Computed values

| formula | symmetry | functional | remark | ΔH_f [eV per atom] | experiment |
|---|---|---|---|---|---|
| ordered Al₀.₂₅In₀.₇₅ | Pm3̄m, cubic | DFT-PBEsol | - | 0.1 | - |
| MnP-type NiSi | - | DFT-r2SCAN | doubtful: it includes the strain energy of another functional's geometry | -0.5 | formation enthalpy = -83.9 kJ/mol (298 K) |
| B₃PN₂ | Cmc2₁, orthorhombic | r²SCAN+D4 | - | -0.6 | - |
| MgSnAs₂ | R3m, rhombohedral | vdW-DF-cx | doubtful: it includes the strain energy of another functional's geometry | -0.2 | - |
| LiFeP | P4/nmm, tetragonal | DFT-PBEsol | - | -0.7 | - |
| Al₂NP | P3m1, trigonal | DFT-r2SCAN | doubtful: it includes the strain energy of another functional's geometry | -0.8 | - |
| TaV2MoO6 | R3 | WC | doubtful: it includes the strain energy of another functional's geometry | -2.2 | - |
| Ge₃SSeTe | P3m1, trigonal | r²SCAN+rVV10 | doubtful: it includes the strain energy of another functional's geometry | -0.1 | - |